formula & space group & system & functional & remark & result \\
\hline
(101) surface of α-cristobalite SiO$_{2}$ with 4.9 Q³ silanols/nm² & - & band of the O-C stretch of CH3 bonded to O (the 2nd highest in wavenumber of 3 such; one mode per cell) at the reacting site before the step O-Hf(OMe)3* → O-HfH(OMe)2* + H2C=O (earlier: Hf(OMe)4 monomer binds at O-H and loses OMe as MeOH), lateral cell size 1.6 nm² & PBEsol & not checked against measurements; rough, from few k-points & absolute IR intensity A per cell (E ∥ surface, both directions summed) 210 km/mol \\
*MoO$_{2}$Br$_{2}$ → *MoO$_{2}$Br + *Br on CO*-precovered Mo(110), 10.7 CO* nm⁻² & - & simulation cell of 1.12 nm² in the surface plane & r²SCAN+rVV10//rev-vdW-DF2 & the same calculation in rev-vdW-DF2 missed its lab check on clean surfaces' barriers; the saddle has no imaginary mode on a rigid slab & ΔE$_{a}$,app (covered − clean), with gas-phase reference states 4.29 eV \\
Pd$_{2}$Al$_{3}$ & P$\bar{3}$m1 & D5₁₃ lattice, sheared in [0001] on (11$\bar{2}$0) with the cell free to relax all other stresses & PBEsol & the indices depend on the axes' setting, which may be turned 180° about c from the usual one & true (Cauchy) shear stress when sheared by 17.5% 8.73 GPa; true (Cauchy) shear stress when sheared by 18.4% 8.39 GPa; true (Cauchy) shear stress when sheared by 19.2% 1.86 GPa; true (Cauchy) shear stress when sheared by 21% 1.37 GPa \\
amorphous Ga-Zn oxide (Ga:Zn = 1:5) & - & O atom (bonded to 1 Ga and 3 Zn; 3.81 Å from the defect) at interstitial H (charge -1; as H on metal; nearest metals Zn at 1.6 Å, Zn at 1.8 Å, Zn at 3.0 Å, Zn at 3.0 Å and Zn at 3.2 Å) & HSE06 on r²SCAN geometries & such values missed their lab check; a learned potential made the glass; usually not the lowest form at this charge & ¹⁷O QCC (C_Q) -2.59 MHz \\
loss of a C atom from CHC* to the Al-terminated Ni$_{2}$Al$_{3}$(10$\bar{1}$1) surface, leaving CH* + C* & - & - & rev-vdW-DF2 & - & TS bond distance of the cleaving C–C bond 1.99 Å; TS imaginary mode frequency with a frozen slab (absolute value) 339 cm^-1; net Bader charge of the adsorbate at the transition state -3.59 e; E$_{ZPE}$(TS) − E$_{ZPE}$(IS) -0.05 eV \\
β-Si3N4(0001) with 6.0 NH2 and 6.0 NH per nm² & - & reaction N-H* + Ta(NtBu)(NMe2)3 → N-Ta(NtBu)(NMe2)2* + HNMe2 (first ligand exchange), 1.50 nm² cell & rev-vdW-DF2//r²SCAN+rVV10 & not checked against measurements & E(pre-reaction complex) − E(surface) − E(gas-phase reactant) -0.78 eV; energy of reaction ΔE$_{r}$ (reactants and products both separated) -0.53 eV; reaction energy from isolated reactants to adsorbed products (before desorption) -0.56 eV; desorption energy E$_{des}$ of the gaseous product 0.03 eV \\
NiAl & Pm-3m & randomly placed Cu atoms on Ni sites, 11.8 per 100 lattice sites, or 24% of the Ni sites & PBEsol & - & d$_{min}$(Cu–Cu) 2.81 Å; shortest Cu–Ni distance 2.82 Å; shortest Cu–Al distance 2.48 Å; d$_{min}$(Ni–Ni) 2.83 Å; shortest Ni–Al distance 2.44 Å; d$_{min}$(Al–Al) 2.77 Å \\
adsorbed F atom on free-standing monolayer 2H-WSe$_{2}$ under 2% biaxial compressive strain & - & - & r²SCAN+rVV10 & not checked against measurements & binding energy of the free neutral atom to the sheet (positive if bound) 1.52 eV \\
amorphous In-Ga oxide (In:Ga = 1:1) & - & O atom (bonded to 2 In and 2 Ga at 2.01 to 2.11 Å), defect-free, quenched sample 6 & LAK on r²SCAN geometries & such values missed their lab check; a learned potential made the glass & ¹⁷O QCC (C_Q) 2.05 MHz \\
H_i defect in amorphous In-Sn-Zn oxide, cation ratio In:Sn:Zn = 3:1:2 & - & simulation cell of 145 atoms, sample ID 5, Fermi level at the conduction band bottom, energies vs. ½H$_{2}$ & r²SCAN & a learned potential made the glass; the activation energy is too high, to judge by measurements on In-Ga-Zn oxides & combined formation (lowest) and long-range migration energy, E$_{f}$ + E$_{b}$, in the +1 charge state -0.40 eV \\
amorphous ternary oxide containing indium and zinc in a mole ratio of 1 to 1 & - & O atom (bonded to 2 In and 2 Zn; 3.20 Å from the defect) at interstitial H (charge -1; as a hydroxyl; nearest metals Zn at 2.5 Å, Zn at 2.6 Å, Zn at 2.7 Å, In at 2.9 Å and Zn at 3.2 Å) & HSE06 on r²SCAN geometries & such values missed their lab check; a learned potential made the glass; it may ionize in a larger cell; metals trap two of the electrons, and in HSE06 such forms are almost never as stable as charge +1 & ¹⁷O QCC (C_Q) 2.61 MHz \\
(0001) face of SiC (4H polytype) in which every outermost silicon atom carries one hydrogen atom & - & reacted ClF3 (split into ClF (with no bond to the surface) and 2 × F (on Si)), at a coverage of 1.02/nm² & r²SCAN on r²SCAN+rVV10 geometries & other products may be lower & adsorbate-induced vacuum level shift relative to the adsorbate-free surface 1.21 eV \\
gaseous NtBu & - & name: tert-butylnitrene & binary-encounter-Bethe (BEB) theory on G0W0 levels//ωB97X-D3(BJ) & not checked against measurements & Maxwellian EII rate coefficient at kT_e = 2 eV 1.7e-16 m³/s; Maxwellian EII rate coefficient at kT_e = 3 eV 1.8e-15 m³/s; Maxwellian EII rate coefficient at kT_e = 5 eV 1.4e-14 m³/s; Maxwellian EII rate coefficient at kT_e = 10 eV 8.2e-14 m³/s \\
GaN & - & Mn at the Ga position complexed with P at the N position, charge +2, spin 1, about C3v symmetry, nucleus: Ga with 4 N at 1.93 to 1.95 Å, 5.77 Å from the atom with the most spin, mean of 6 alike & HSE06 & the isotropic part lacks core polarization & ⁶⁹Ga principal hyperfine coupling constant (smallest in magnitude) 1.78 MHz; gallium-69 hyperfine parameter along the principal axis of second-strongest coupling 1.87 MHz; ⁶⁹Ga principal hyperfine coupling constant (largest in magnitude) 2.20 MHz \\
α-SnO & - & Y at the Sn position complexed with a Sn vacancy, charge state -1 & r²SCAN & such values missed their lab check & O 1s E$_{B}$(defective) − E$_{B}$(pristine) in the initial-state picture for an atom 3.6 Å from the defect centre -0.54 eV; O 1s E$_{B}$(defective) − E$_{B}$(pristine) in the initial-state picture for an atom 3.7 Å from the defect centre -0.27 eV; initial-state O 1s BE shift vs. pristine bulk (one atom at 4.2 Å from the defect center, lower-valued of 2 distinct environments there) -0.69 eV; O 1s BE shift vs. defect-free bulk in the initial-state approximation (single atom 4.2 Å from the defect centre, higher-valued of 2 environments at this distance) -0.23 eV; O 1s E$_{B}$(defective) − E$_{B}$(pristine) in the initial-state picture for an atom 4.5 Å from the defect centre -0.27 eV; O 1s E$_{B}$(defective) − E$_{B}$(pristine) in the initial-state picture for an atom 4.9 Å from the defect centre -0.38 eV \\
gaseous Pd(hfac) & - & name: (hexafluoroacetylacetonato)palladium & G0W0@ωB97X-D3(BJ)//ωB97X-D3(BJ) & not checked against measurements & ionisation energy of occupied level 25, counted from the highest, degenerate levels grouped 18.5 eV; ionisation energy of occupied level 26, counted from the highest, degenerate levels grouped 20.4 eV; ionisation energy of occupied level 27, counted from the highest, degenerate levels grouped 20.9 eV; ionisation energy of occupied level 28, counted from the highest, degenerate levels grouped 22.0 eV; ionisation energy of occupied level 29, counted from the highest, degenerate levels grouped 23.7 eV; ionisation energy of occupied level 30, counted from the highest, degenerate levels grouped 24.6 eV \\